At the r2SCAN level, Osᵢ migration in CW₂ (P3̄1m, #162) shows a Bader charge of Os in the lowest-energy configuration of -0.29 e, a magnetic moment of the osmium atom in the minimum-energy configuration of 0 Bohr magnetons, a defect relaxation volume in the ground state of 15.5 Å^3, a shortest Os-C distance in the lowest-energy state of 2.17 Å and a shortest Os-W distance in the lowest-energy state of 2.42 Å.
At the r2SCAN level, vacancy-assisted osmium migration in CMo (P6̄m2, #187) (on Mo's site, paired with a vacancy of Mo) shows a Bader charge of Os in the lowest-energy configuration of 0.71 e, a magnetic moment of the osmium atom in the minimum-energy configuration of 0 Bohr magnetons, a defect relaxation volume in the ground state of -3.8 Å^3 and a shortest Os-C distance in the lowest-energy state of 2.16 Å.
According to r2SCAN, cleavage through a sheet of Os on Ru sites in the (0001) plane of Ru (P6₃/mmc, #194) (3.95 Os per nm² or 1 per 4 primitive cells of the plane, neutral cell, cut between atomic planes 2.13 Å apart, with Os on the relaxed surface after cleaving) has a QTAIM atomic charge q(Os) of -0.18 e, a nearest Os–Ru separation of 2.562 Å and a vertical position of Os with respect to the outermost host atom (positive outward) of -0.03 Å.
At the r2SCAN level, vacancy-assisted osmium migration in Al₃Ti (I4/mmm, #139) (starting from Os on Al's site and a vacancy of Al, whose lowest pair has Os moved to Ti's site) shows a net Bader charge of the Os atom in the transition state of -2.74 e, a local magnetic moment on Os in the transition state of 0 Bohr magnetons, a saddle-point relaxation volume of -8.3 Å^3, a minimum Os-Ti distance at the transition state of 2.56 Å and a minimum Os-Al distance at the transition state of 2.58 Å.